Relaxed structures from a DFT study of interstitial H in a stack of amorphous HfO2 and amorphous SiO2 between TiN(001) electrodes with 1.7 more O per nm²

They can include metastable forms and reference structures, such as a clean host or a free molecule. Learned potentials proposed many of the starting structures, and made any amorphous part.

A periodic cell (HHf35N65O122Si24Ti65), relaxed in r2SCAN:
312
Lattice="10.79 0 0 0 10.79 0 -0.2897 2.055 31.5144" pbc="T T T"
N 6.395 0.28 0.03
N 3.943 1.929 0.031
N 5.546 4.403 0.003
N 7.196 6.866 0.05
N 4.696 8.537 0.037
N 8.872 9.397 0.02
N 2.255 10.209 0.018
Ti 5.972 2.317 0.148
N 8.069 2.729 0.086
Ti 3.497 4 0.126
N 9.71 5.262 0.056
Ti 1.013 5.678 0.12
Ti 5.128 6.478 0.127
Ti 2.656 8.127 0.126
Ti 4.322 10.617 0.063
Ti 6.426 0.248 2.126
N 8.486 0.673 2.081
Ti 10.559 1.085 2.061
N 1.823 1.5 2.063
Ti 3.873 1.891 2.112
N 5.989 2.324 2.109
Ti 8.12 2.735 2.1
N 10.139 3.161 2.068
Ti 1.382 3.525 2.111
N 3.487 3.987 2.102
Ti 5.607 4.41 2.145
N 7.643 4.81 2.086
Ti 9.678 5.233 2.107
N 0.989 5.65 2.09
Ti 3.065 6.063 2.106
N 5.153 6.483 2.102
Ti 7.256 6.906 2.103
N 9.295 7.317 2.072
Ti 0.531 7.756 2.119
N 2.644 8.148 2.098
Ti 4.753 8.574 2.134
N 6.821 8.971 2.075
Ti 8.886 9.394 2.095
N 0.163 9.811 2.057
Ti 2.217 10.255 2.093
N 4.323 10.631 2.102
N 10.55 1.089 4.219
N 3.897 1.914 4.234
Ti 5.987 2.315 4.201
N 8.062 2.74 4.229
N 1.407 3.57 4.212
Ti 3.479 3.988 4.202
N 5.57 4.402 4.219
N 9.711 5.234 4.21
Ti 1.007 5.658 4.193
N 3.074 6.066 4.232
Ti 5.142 6.48 4.194
N 7.232 6.89 4.227
Ti 9.301 7.308 4.247
N 0.582 7.734 4.208
Ti 2.653 8.141 4.21
N 4.745 8.555 4.222
Ti 6.829 8.976 4.211
N 8.89 9.386 4.202
Ti 0.169 9.811 4.237
N 2.241 10.223 4.239
Ti 4.319 10.635 4.223
N 6.407 11.037 4.222
Ti 8.476 0.673 4.275
Ti 1.832 1.499 4.271
Ti 10.127 3.151 4.263
Ti 7.648 4.811 4.251
N 5.978 2.32 6.315
Ti 1.386 3.582 6.325
N 3.479 3.995 6.306
Ti 5.568 4.409 6.291
N 7.639 4.813 6.343
Ti 9.707 5.237 6.301
N 0.996 5.658 6.329
N 5.159 6.477 6.307
Ti 0.589 7.735 6.304
N 2.671 8.144 6.32
Ti 4.762 8.543 6.302
Ti 8.902 9.372 6.309
N 4.328 10.623 6.337
Ti 6.409 11.017 6.318
N 8.475 0.663 6.353
Ti 10.553 1.073 6.358
N 1.822 1.502 6.35
Ti 3.898 1.925 6.39
Ti 8.045 2.75 6.373
N 10.119 3.156 6.367
Ti 3.096 6.072 6.379
Ti 7.216 6.882 6.371
N 9.306 7.303 6.359
N 6.829 8.963 6.367
N 0.172 9.8 6.353
Ti 2.242 10.211 6.392
N 5.546 4.403 8.349
Ti 4.402 10.549 8.335
Ti 8.435 0.615 8.408
Ti 1.773 1.558 8.397
Ti 5.967 2.331 8.385
Ti 10.127 3.217 8.405
Ti 3.467 4.021 8.35
Ti 7.626 4.78 8.417
N 9.719 5.226 8.397
Ti 0.949 5.685 8.403
Ti 5.181 6.487 8.382
Ti 9.352 7.289 8.439
N 0.596 7.728 8.422
Ti 2.689 8.131 8.393
N 4.787 8.558 8.382
N 8.908 9.367 8.395
Ti 0.14 9.727 8.426
N 6.39 11.022 8.443
N 3.882 1.903 8.494
N 1.374 3.613 8.453
N 3.089 6.068 8.514
N 7.244 6.877 8.547
Ti 6.858 9.004 8.505
N 10.55 1.081 8.557
N 8.042 2.731 8.59
N 2.292 10.213 8.7
O 5.877 2.444 10.419
O 2.942 8.063 10.431
O 1.702 1.882 10.548
O 7.607 4.75 10.49
O 5.211 6.418 10.531
O 9.242 7.079 10.541
O 0.189 9.843 10.461
O 8.523 11.462 10.461
Hf 3.873 2.049 10.595
O 3.164 4 10.61
O 1.056 5.81 10.581
O 7.148 8.868 10.597
O 10.099 3.032 10.679
Hf 3.281 6.102 10.675
Hf 7.188 6.754 10.748
Hf 7.784 2.772 10.852
Hf 10.611 0.969 10.96
Hf 2.182 9.79 10.959
Hf 1.047 3.898 11.329
O 3.959 10.837 11.288
Hf 10.554 7.047 11.96
Hf 7.945 10.097 11.98
O 1.407 8.266 12.355
O 1.346 11.119 12.44
O 6.899 1.049 12.513
O 4.405 2.183 12.584
O 10.541 5.046 12.625
O 9.521 1.001 12.668
O 2.743 5.686 12.7
O 9.357 8.755 12.723
H 4.895 3.026 12.841
O 7.869 3.446 12.886
O 7.023 6.553 12.898
O 6.161 9.428 12.953
Hf 5.023 11.095 13.18
O 1.603 3.126 13.253
O 5.024 4.385 13.453
Hf 2.238 7.308 13.866
Hf 8.286 1.757 14.013
Hf 6.865 4.77 14.031
O 4.11 7.871 14.049
O 10.658 7.082 14.133
Hf 1.77 1.099 14.206
Hf 3.187 4.162 14.194
Hf 6.117 7.865 14.23
O 3.304 10.465 14.285
O 8.225 10.384 14.401
Hf 10.505 4.764 14.627
Hf 9.802 8.958 14.711
O 9.978 2.845 14.782
O 3.456 2.217 14.853
O 0.179 10.713 14.971
O 5.846 11.635 15.002
O 1.761 5.516 15.067
O 8.616 5.329 15.223
O 6.04 6.163 15.373
O 6.705 3.295 15.538
O 7.987 8.114 15.475
O 1.746 8.472 15.504
O 5.552 9.119 15.833
O 8.337 1.455 16.071
O 4.03 4.239 16.093
Hf 3.582 9.324 16.072
Hf 7.145 10.401 16.213
O 1.346 1.967 16.279
Hf 4.852 2.22 16.303
Hf 10.322 1.096 16.542
O 3.46 7.086 16.595
O 10.252 7.895 16.685
O -0.14 5.367 16.756
Hf 8.592 6.617 16.838
Hf 1.391 6.844 16.843
O 3.543 11.181 16.889
Hf 4.957 5.749 17.001
O 9.129 10.173 17.061
Hf 7.795 3.01 17.375
O 6.379 1.159 17.509
O 9.789 2.694 17.746
O 6.728 6.831 17.82
O 6.017 4.048 17.875
Hf 2.202 1.531 18.082
O 0.598 10.95 18.09
O 6.824 9.525 18.161
O 3.991 2.571 18.299
O 8.575 4.884 18.253
O 1.388 8.376 18.28
Hf 10.233 9.154 18.419
Hf -0.035 4.287 18.551
O 1.571 5.714 18.608
O 4.026 9.072 18.585
O 4.397 6.357 18.86
O 9.102 7.444 18.987
O 1.352 3.04 19.054
Hf 5.677 8.032 19.095
O 7.46 2.296 19.322
Hf 7.053 11.054 19.395
Hf 5.542 3.143 19.55
Hf 2.413 9.168 19.785
O 8.965 10.406 19.96
O 2.662 11.291 19.967
Hf 2.849 5.8 20.14
Hf 8.303 5.929 20.09
O 5.287 11.931 20.123
O 0.357 9.282 20.408
O 10.07 4.785 20.507
O 6.333 9.433 20.643
O 6.913 4.392 20.67
O 4.474 4.606 20.738
O 6.222 6.782 20.688
O 2.933 7.619 20.812
Si 3.904 11.643 20.936
Si 9.964 10.054 21.221
Si 5.805 5.364 21.374
O 1.642 5.103 21.551
O 4.146 10.227 21.693
O 3.795 2.147 21.907
Si 0.201 4.539 21.918
O 8.373 6.277 22.01
O 10.587 11.318 21.961
Si 5.71 9.835 22.082
O 0.267 2.973 22.27
O 9.224 9.112 22.306
O 6.518 11.18 22.521
Si 0.42 1.572 23.015
O 5.68 5.286 22.96
O 10.315 5.211 23.221
O 5.67 8.757 23.265
O 1.975 11.981 23.306
Si 3.377 1.949 23.51
O 6.506 2.847 23.509
Si 8.884 5.925 23.492
O 0.619 8.488 23.596
Si 9.793 8.673 23.779
Si 6.21 12.084 23.863
O 3.184 9.197 24.008
Si 6.378 4.359 24.116
O 4.605 11.881 24.136
O 7.854 4.982 24.324
O 9.094 7.317 24.279
O 3.223 3.262 24.424
O 10.491 12.227 24.448
Si 4.611 8.582 24.485
Si 1.749 8.897 24.695
O 4.329 7.025 24.812
O 9.537 9.83 24.862
O 7.09 11.513 25.042
O 5.413 4.301 25.413
O 1.252 10.241 25.421
Si -0.217 10.935 25.454
O 1.943 7.678 25.746
Si 3.855 3.953 25.78
O 5.115 9.228 25.876
O 2.961 5.26 26.085
Si 3.28 6.816 26.059
Si 7.167 11.594 26.675
O 10.265 11.352 26.944
O 7.891 2.216 26.951
O 3.753 3.124 27.139
O 7.867 10.21 27.132
O 5.632 11.747 27.18
O 3.982 7.406 27.401
Si 4.912 8.749 27.445
O 8.227 4.814 27.568
O 8.671 7.503 27.588
O 1.715 12.434 27.631
O 10.201 3.018 27.809
Si 8.601 3.275 27.969
Si 0.135 12.372 28.028
O 6.319 8.475 28.141
Si 7.912 8.885 28.102
O 4.168 9.919 28.298
Si 2.832 2.555 28.368
Si 8.545 6.127 28.51
Si 5.016 11.297 28.613
O 3.946 12.416 29.203
O 2.089 3.529 29.387
O 9.811 5.645 29.419
O 8.107 2.915 29.456
O 7.346 6.499 29.537
O 8.681 9.289 29.453
O -0.079 11.801 29.491
O 6.263 11.068 29.563
Ti 9.899 5.263 31.249
Ti 8.164 2.759 31.281
Ti 1.618 3.57 31.271
Ti 8.966 9.342 31.272
Ti -0.123 11.836 31.339
Ti 7.302 6.837 31.352
Ti 6.518 11.053 31.433
N 10.282 3.178 31.492
N 1.143 5.633 31.487
N 2.78 8.121 31.472
N 0.287 9.763 31.506

A periodic cell (Hf35N65O122Si24Ti65), relaxed in r2SCAN:
311
Lattice="10.79 0 0 0 10.79 0 -0.2897 2.055 31.5144" pbc="T T T"
N 6.37 0.294 0.031
N 3.919 1.944 0.033
N 5.522 4.418 0.006
N 4.671 8.55 0.043
N 8.847 9.412 0.022
N 2.232 10.222 0.02
N 8.044 2.741 0.09
Ti 3.472 4.016 0.126
N 9.685 5.274 0.061
Ti 0.987 5.692 0.122
Ti 5.104 6.491 0.129
N 7.173 6.88 0.055
Ti 2.631 8.141 0.126
Ti 4.298 10.629 0.062
Ti 5.948 2.332 0.152
Ti 6.402 0.266 2.13
N 8.459 0.689 2.087
Ti 10.529 1.1 2.064
N 1.798 1.517 2.055
Ti 3.85 1.909 2.113
N 5.964 2.341 2.117
Ti 8.092 2.751 2.102
N 10.112 3.176 2.073
Ti 1.355 3.54 2.115
N 3.462 4.002 2.101
Ti 5.585 4.426 2.149
N 7.617 4.826 2.094
Ti 9.649 5.247 2.111
N 0.961 5.666 2.092
Ti 3.041 6.078 2.108
N 5.128 6.498 2.106
Ti 7.23 6.922 2.107
N 9.268 7.332 2.077
Ti 0.503 7.77 2.12
N 2.619 8.163 2.097
Ti 4.729 8.589 2.136
N 6.795 8.987 2.078
Ti 8.859 9.41 2.096
N 0.136 9.826 2.056
Ti 2.19 10.272 2.097
N 4.297 10.647 2.101
N 10.52 1.107 4.213
N 3.871 1.932 4.235
Ti 5.958 2.338 4.21
N 8.033 2.76 4.243
N 1.379 3.588 4.206
Ti 3.45 4.008 4.206
N 5.542 4.422 4.228
N 9.683 5.252 4.221
Ti 0.973 5.675 4.192
N 3.044 6.085 4.231
Ti 5.119 6.498 4.201
N 7.205 6.909 4.234
N 0.553 7.75 4.21
Ti 2.625 8.157 4.21
N 4.717 8.573 4.223
Ti 6.802 8.994 4.214
N 8.861 9.405 4.207
Ti 0.136 9.825 4.232
N 2.212 10.241 4.224
Ti 4.296 10.657 4.223
N 6.38 11.058 4.228
Ti 8.445 0.696 4.281
Ti 1.805 1.514 4.259
Ti 10.097 3.173 4.263
Ti 7.623 4.829 4.262
Ti 9.271 7.323 4.253
Ti 10.51 1.094 6.343
N 1.793 1.518 6.333
N 5.947 2.347 6.336
Ti 1.357 3.595 6.309
N 3.448 4.019 6.303
Ti 5.54 4.435 6.305
Ti 9.681 5.254 6.316
N 0.965 5.676 6.34
N 5.131 6.5 6.314
Ti 0.554 7.75 6.306
N 2.64 8.166 6.318
Ti 4.739 8.562 6.302
Ti 8.87 9.395 6.319
Ti 2.207 10.226 6.349
N 4.299 10.65 6.33
Ti 6.39 11.046 6.324
N 8.443 0.687 6.364
Ti 3.874 1.959 6.384
Ti 8.008 2.771 6.405
N 10.087 3.175 6.385
N 7.612 4.834 6.365
Ti 3.062 6.095 6.37
Ti 7.189 6.904 6.385
N 9.275 7.323 6.37
N 6.801 8.987 6.376
N 0.138 9.818 6.35
Ti 4.37 10.599 8.309
Ti 8.406 0.651 8.424
Ti 1.756 1.518 8.382
Ti 5.901 2.361 8.416
Ti 10.145 3.229 8.436
N 1.353 3.603 8.398
Ti 3.414 4.051 8.357
N 5.511 4.432 8.361
N 9.695 5.24 8.417
Ti 0.91 5.702 8.436
Ti 5.151 6.511 8.392
N 0.564 7.752 8.416
Ti 2.649 8.189 8.384
N 4.758 8.598 8.373
N 8.874 9.396 8.401
Ti 0.112 9.761 8.435
N 10.507 1.103 8.529
N 3.844 1.936 8.545
Ti 7.608 4.793 8.451
N 3.052 6.12 8.51
Ti 9.323 7.317 8.462
Ti 6.823 9.041 8.529
N 6.353 11.056 8.456
N 8.011 2.754 8.639
N 7.212 6.906 8.553
N 2.265 10.212 8.598
O 1.786 1.387 10.385
O 3.097 4.119 10.418
O 2.892 8.197 10.409
O 8.47 0.708 10.488
O 5.763 2.485 10.523
O 7.561 4.769 10.511
O 5.162 6.477 10.527
O 9.207 7.14 10.54
O 0.173 9.878 10.459
O 1.004 5.854 10.603
O 7.109 8.92 10.631
Hf 3.747 2.189 10.709
Hf 3.208 6.208 10.661
Hf 7.157 6.797 10.746
O 10.339 3.048 10.768
Hf 7.678 2.767 10.902
Hf 2.132 9.965 10.988
Hf 10.536 1.01 11.051
O 3.933 11.047 11.584
Hf 1.096 4.058 11.668
Hf 10.501 7.157 12.002
Hf 7.882 10.155 12.055
O 2.744 2.76 12.422
O 1.397 8.307 12.378
O 1.18 11.154 12.521
O 6.718 1.106 12.558
O 2.564 5.585 12.636
O 9.356 1.071 12.706
O 10.429 5.172 12.669
O 9.334 8.829 12.746
O 7.923 3.44 12.846
O 7.079 6.593 12.874
O 6.12 9.445 13.031
O 4.994 4.338 13.178
Hf 4.957 11.031 13.37
Hf 6.75 4.743 13.822
O 4.181 7.649 13.785
O 1.097 3.399 13.877
Hf 2.281 7.328 13.87
Hf 3.23 4.044 14.036
Hf 8.038 1.735 14.131
Hf 1.844 1.104 14.228
O 10.587 7.117 14.189
Hf 6.102 7.817 14.246
O 3.257 10.322 14.36
O 8.223 10.394 14.435
O 3.794 2.017 14.54
Hf 10.602 4.786 14.67
Hf 9.813 9.009 14.769
O 0.21 10.745 14.991
O 9.595 2.969 15.103
O 1.834 5.633 15.072
O 6.004 11.55 15.065
O 6.723 3.179 15.21
O 5.96 6.057 15.25
O 8.504 5.205 15.541
O 7.987 8.111 15.52
O 1.817 8.451 15.514
O 5.486 9.066 15.823
O 4.049 4.083 15.967
O 1.407 1.965 16.211
O 8.237 1.42 16.268
Hf 4.985 2.139 16.31
Hf 3.563 9.301 16.291
Hf 7.171 10.285 16.308
Hf 10.309 1.126 16.553
O 3.54 7.055 16.589
O 10.343 7.898 16.73
Hf 8.199 3.47 16.783
O -0.023 5.334 16.767
Hf 1.457 6.831 16.842
Hf 4.96 5.62 16.915
Hf 8.627 6.713 16.949
O 3.526 11.23 16.859
O 9.236 10.114 16.971
O 6.23 3.87 17.553
O 6.158 11.59 17.601
O 9.927 2.781 17.734
O 6.704 6.739 17.712
Hf 2.265 1.602 18.057
O 0.595 11.052 18.103
O 4.114 2.578 18.233
O 1.538 8.509 18.223
O 7.006 9.307 18.187
O 8.69 4.958 18.295
Hf 10.344 9.204 18.416
O 4.113 9.056 18.524
Hf 0.065 4.325 18.6
O 1.603 5.822 18.669
O 4.468 6.202 18.796
O 9.164 7.458 19.012
O 1.539 3.159 19.07
Hf 5.719 7.921 19.057
O 7.583 2.106 19.262
Hf 5.857 3.058 19.354
Hf 7.061 10.978 19.375
Hf 2.533 9.154 19.826
O 9.045 10.303 19.927
O 2.738 11.307 19.885
Hf 2.953 5.689 20.14
Hf 8.422 5.93 20.149
O 5.354 11.984 20.183
O 0.483 9.275 20.428
O 7.057 4.325 20.593
O 10.172 4.788 20.567
O 6.32 6.677 20.626
O 6.292 9.357 20.624
O 4.597 4.471 20.659
O 3.136 7.547 20.735
Si 3.937 11.693 20.908
Si 10.028 10.008 21.209
Si 5.894 5.241 21.301
O 1.736 5.109 21.61
O 4.119 10.226 21.633
O 3.73 2.125 21.938
O 10.579 11.309 21.949
Si 0.297 4.527 21.977
Si 5.673 9.789 22.049
O 8.419 6.23 22.068
O 0.376 2.952 22.299
O 9.294 9.049 22.29
O 6.508 11.104 22.523
O 5.762 5.212 22.892
Si 0.437 1.53 23.023
O 5.626 8.709 23.231
O 10.372 5.168 23.279
O 1.968 11.882 23.358
Si 3.357 1.883 23.529
O 6.539 2.785 23.493
Si 8.929 5.869 23.545
O 0.641 8.452 23.624
Si 9.813 8.63 23.785
Si 6.213 12.03 23.848
O 3.179 9.186 24.035
Si 6.407 4.3 24.088
O 4.612 11.839 24.137
O 9.126 7.275 24.313
O 7.881 4.919 24.352
O 10.477 12.195 24.444
O 3.189 3.191 24.452
Si 4.606 8.549 24.479
Si 1.752 8.876 24.732
O 4.325 6.992 24.803
O 9.533 9.797 24.855
O 7.091 11.48 25.042
O 5.406 4.256 25.362
O 1.232 10.205 25.468
Si -0.233 10.909 25.457
Si 3.855 3.914 25.767
O 1.957 7.654 25.779
O 5.133 9.188 25.868
O 2.968 5.227 26.076
Si 3.291 6.78 26.061
Si 7.154 11.584 26.669
O 10.241 11.351 26.94
O 7.861 2.215 26.952
O 3.766 3.114 27.15
O 7.863 10.21 27.142
O 5.616 11.726 27.175
O 4.007 7.367 27.4
Si 4.917 8.724 27.438
O 8.204 4.816 27.573
O 8.666 7.504 27.598
O 1.694 12.447 27.618
O 10.175 3.019 27.804
Si 8.575 3.274 27.964
Si 0.114 12.376 28.016
Si 7.906 8.886 28.107
O 6.317 8.475 28.154
O 4.157 9.894 28.283
Si 2.822 2.551 28.36
Si 8.528 6.128 28.514
Si 4.993 11.279 28.603
O 3.918 12.392 29.199
O 2.082 3.526 29.385
O 9.793 5.646 29.426
O 8.084 2.92 29.456
O 7.331 6.503 29.543
O 8.672 9.294 29.461
O -0.091 11.815 29.488
O 6.234 11.066 29.567
Ti 8.138 2.772 31.277
Ti 1.599 3.583 31.26
Ti 9.876 5.273 31.253
Ti 8.944 9.355 31.276
Ti -0.148 11.852 31.333
Ti 7.28 6.85 31.353
Ti 6.493 11.066 31.431
N 10.257 3.192 31.492
N 1.121 5.647 31.486
N 2.755 8.136 31.474
N 0.262 9.778 31.509

A periodic cell (HHf35N65O122Si24Ti65), relaxed in HSE06:
312
Lattice="10.79 0 0 0 10.79 0 -0.2897 2.055 31.5144" pbc="T T T"
N 10.557 1.107 0.029
N 1.426 3.544 0.022
N 5.534 4.392 0.045
N 0.56 7.693 0.041
N 6.377 0.254 0.06
N 3.919 1.908 0.06
N 8.052 2.721 0.131
N 9.694 5.251 0.111
N 7.187 6.825 0.122
N 4.667 8.513 0.089
N 8.861 9.379 0.055
N 2.251 10.201 0.078
Ti 4.318 10.587 0.117
Ti 5.95 2.269 0.202
Ti 3.47 3.997 0.171
Ti 1.029 5.669 0.175
Ti 5.064 6.463 0.175
Ti 2.633 8.089 0.17
N 8.463 0.656 2.113
Ti 10.554 1.052 2.102
N 1.809 1.485 2.082
Ti 3.854 1.877 2.132
N 5.975 2.308 2.147
Ti 8.117 2.713 2.121
N 10.122 3.145 2.083
N 3.473 3.963 2.133
N 7.628 4.78 2.112
Ti 9.62 5.221 2.147
N 0.968 5.628 2.119
Ti 3.066 6.031 2.101
N 5.141 6.461 2.135
Ti 7.23 6.874 2.115
N 9.283 7.3 2.098
N 2.623 8.129 2.117
N 6.802 8.955 2.086
Ti 8.857 9.364 2.145
N 0.141 9.789 2.061
Ti 2.197 10.263 2.137
N 4.314 10.609 2.128
Ti 6.407 0.251 2.157
Ti 1.354 3.473 2.162
Ti 5.624 4.397 2.19
Ti 0.51 7.753 2.172
Ti 4.757 8.543 2.175
N 10.529 1.072 4.221
N 3.879 1.896 4.245
Ti 5.953 2.263 4.196
N 8.046 2.729 4.24
N 1.4 3.548 4.21
Ti 3.455 3.99 4.215
N 5.541 4.384 4.24
N 9.697 5.204 4.216
Ti 1.015 5.66 4.192
N 3.062 6.049 4.249
Ti 5.092 6.475 4.197
N 7.215 6.866 4.234
N 0.552 7.714 4.208
Ti 2.606 8.091 4.238
N 4.723 8.534 4.232
Ti 6.835 8.985 4.217
N 8.873 9.366 4.212
Ti 0.112 9.766 4.216
N 2.223 10.2 4.227
Ti 4.36 10.62 4.234
N 6.394 11.012 4.236
Ti 8.403 0.683 4.323
Ti 1.857 1.473 4.29
Ti 10.121 3.16 4.281
Ti 7.615 4.763 4.291
Ti 9.313 7.247 4.295
Ti 10.554 1.041 6.33
N 1.811 1.484 6.336
N 5.963 2.303 6.334
Ti 1.354 3.512 6.281
N 3.462 3.974 6.305
Ti 5.581 4.421 6.285
Ti 9.662 5.218 6.279
N 0.979 5.638 6.343
N 5.135 6.458 6.298
Ti 0.584 7.737 6.258
N 2.656 8.124 6.317
Ti 4.753 8.498 6.28
Ti 8.873 9.342 6.286
Ti 2.204 10.226 6.302
N 4.308 10.607 6.328
Ti 6.399 11.003 6.313
N 8.46 0.644 6.353
Ti 3.865 1.938 6.388
Ti 8.036 2.734 6.393
N 10.099 3.135 6.393
N 7.628 4.794 6.373
Ti 3.127 6.027 6.398
Ti 7.153 6.853 6.39
N 9.282 7.278 6.373
N 6.811 8.952 6.382
N 0.147 9.772 6.364
N 5.522 4.395 8.332
N 4.771 8.556 8.345
Ti 4.414 10.568 8.286
Ti 8.38 0.651 8.382
Ti 1.836 1.439 8.367
Ti 5.887 2.283 8.407
Ti 10.199 3.228 8.412
N 1.381 3.56 8.369
Ti 3.423 3.992 8.357
Ti 7.613 4.698 8.431
N 9.706 5.188 8.398
Ti 0.932 5.673 8.415
Ti 5.14 6.481 8.374
Ti 9.364 7.234 8.421
N 0.57 7.726 8.387
Ti 2.619 8.151 8.355
N 8.889 9.357 8.363
Ti 0.054 9.705 8.434
N 6.371 11.018 8.448
N 10.539 1.064 8.484
N 3.058 6.073 8.497
N 7.221 6.861 8.515
Ti 6.84 9.033 8.533
N 2.274 10.164 8.514
N 3.861 1.884 8.562
N 8.032 2.713 8.614
O 1.83 1.301 10.349
O 2.857 8.132 10.343
O 5.795 2.439 10.417
O 3.114 4.067 10.438
O 0.168 9.85 10.391
O 8.519 11.463 10.437
O 7.564 4.72 10.454
O 5.164 6.453 10.495
O 9.208 7.121 10.493
O 7.113 8.883 10.547
O 1.003 5.833 10.553
Hf 3.212 6.15 10.639
O 10.394 3.04 10.688
Hf 7.159 6.733 10.697
Hf 3.76 2.139 10.855
Hf 7.674 2.687 10.918
Hf 10.581 1.004 11.002
Hf 2.135 9.903 10.988
O 3.923 10.864 11.431
Hf 1.043 4.092 11.695
Hf 10.487 7.178 11.97
Hf 7.889 10.131 11.982
O 1.393 8.303 12.335
O 2.549 2.712 12.448
O 6.858 1.084 12.451
H 4.777 2.046 12.487
O 1.17 11.088 12.486
O 9.415 1.219 12.649
O 10.367 5.213 12.639
O 2.502 5.612 12.621
O 9.345 8.845 12.713
O 7.814 3.483 12.809
O 7.04 6.608 12.826
O 6.148 9.494 12.947
O 4.878 4.442 13.189
Hf 4.951 11.142 13.253
Hf 6.648 4.785 13.804
O 4.154 7.744 13.788
O 1.039 3.509 13.918
Hf 2.265 7.359 13.855
Hf 8.062 1.79 14.076
Hf 3.145 4.093 14.095
Hf 1.798 1.168 14.176
O 10.591 7.153 14.16
Hf 6.097 7.894 14.184
O 3.256 10.432 14.303
O 8.241 10.45 14.393
O 3.652 2.123 14.642
Hf 10.547 4.892 14.671
Hf 9.802 9.06 14.745
O 0.163 10.81 14.97
O 5.977 11.631 14.975
O 9.54 3.073 15.06
O 1.832 5.703 15.078
O 6.691 3.24 15.197
O 5.953 6.144 15.222
O 8.485 5.286 15.546
O 7.984 8.176 15.481
O 1.795 8.516 15.475
O 5.5 9.14 15.759
O 4.045 4.189 15.969
O 8.23 1.482 16.206
O 1.372 1.983 16.208
Hf 3.57 9.376 16.18
Hf 4.969 2.211 16.272
Hf 7.153 10.368 16.259
Hf 10.289 1.171 16.555
O 3.527 7.154 16.577
Hf 8.174 3.535 16.743
O 10.317 7.976 16.71
O -0.031 5.416 16.757
Hf 1.445 6.916 16.844
Hf 4.954 5.72 16.897
Hf 8.598 6.79 16.944
O 3.509 11.245 16.857
O 9.191 10.187 16.994
O 6.214 3.953 17.54
O 6.154 11.672 17.547
O 9.894 2.848 17.69
O 6.681 6.818 17.701
Hf 2.257 1.627 18.036
O 0.573 11.091 18.1
O 4.101 2.619 18.195
O 1.483 8.536 18.243
O 6.954 9.383 18.158
O 8.682 5.026 18.277
Hf 10.309 9.264 18.425
O 4.088 9.101 18.536
Hf 0.051 4.374 18.574
O 1.602 5.852 18.648
O 4.45 6.27 18.785
O 1.502 3.182 19.026
O 9.133 7.513 19.002
Hf 5.696 7.988 19.057
O 7.553 2.157 19.238
Hf 5.833 3.111 19.319
Hf 7.04 11.035 19.346
Hf 2.513 9.205 19.809
O 9.015 10.363 19.946
O 2.735 11.357 19.892
Hf 2.939 5.748 20.13
Hf 8.406 5.97 20.137
O 5.342 12.032 20.169
O 0.456 9.352 20.424
O 7.041 4.37 20.567
O 4.585 4.526 20.637
O 10.155 4.826 20.552
O 6.305 6.718 20.619
O 6.285 9.416 20.623
O 3.093 7.6 20.732
Si 3.937 11.734 20.912
Si 10.009 10.072 21.218
Si 5.886 5.279 21.287
O 1.714 5.141 21.585
O 4.122 10.277 21.643
O 3.745 2.159 21.952
Si 0.277 4.568 21.963
O 10.553 11.367 21.972
O 8.394 6.262 22.059
Si 5.67 9.834 22.054
O 0.348 3.002 22.323
O 9.304 9.099 22.303
O 6.507 11.135 22.554
O 5.755 5.207 22.878
Si 0.428 1.579 23.041
O 5.616 8.742 23.227
O 10.356 5.223 23.26
O 1.964 11.935 23.35
Si 3.361 1.916 23.537
O 6.564 2.802 23.54
Si 8.912 5.915 23.532
O 0.642 8.469 23.645
Si 9.819 8.667 23.792
Si 6.217 12.051 23.883
O 3.18 9.199 24.047
Si 6.405 4.326 24.091
O 4.612 11.877 24.157
O 7.868 4.971 24.35
O 9.111 7.319 24.302
O 3.189 3.21 24.476
Si 4.607 8.563 24.479
O 10.499 12.225 24.475
Si 1.757 8.889 24.744
O 4.321 7.007 24.8
O 9.553 9.83 24.87
O 7.084 11.49 25.082
O 5.402 4.283 25.366
O 1.252 10.224 25.475
Si -0.207 10.932 25.476
Si 3.858 3.929 25.785
O 1.965 7.671 25.792
O 5.141 9.186 25.872
O 2.973 5.242 26.092
Si 3.297 6.794 26.063
Si 7.178 11.572 26.707
O 7.892 2.194 27.005
O 10.274 11.349 26.969
O 3.766 3.128 27.171
O 7.89 10.199 27.185
O 5.651 11.716 27.231
O 4.021 7.367 27.399
Si 4.935 8.716 27.437
O 8.235 4.795 27.636
O 8.696 7.483 27.657
O 1.714 12.434 27.664
O 10.194 2.995 27.875
Si 8.596 3.251 28.022
O 6.337 8.451 28.146
Si 7.922 8.866 28.14
Si 0.139 12.354 28.066
O 4.181 9.877 28.296
Si 2.846 2.541 28.387
Si 8.553 6.108 28.57
Si 5.009 11.255 28.641
O 3.94 12.378 29.219
O 2.104 3.497 29.427
O 8.096 2.899 29.51
O 9.804 5.63 29.498
O 8.664 9.262 29.514
O -0.062 11.784 29.537
O 7.345 6.485 29.587
O 6.226 11.021 29.628
Ti 8.139 2.744 31.319
Ti 1.651 3.555 31.289
Ti 9.9 5.241 31.311
Ti 8.977 9.302 31.309
Ti 7.265 6.798 31.381
Ti -0.168 11.816 31.374
N 2.767 8.104 31.46
Ti 6.524 11.08 31.47
